First-principles data

SnTeZr (P4/nmm) / HSEsol / calculated E_g: 0.00 eV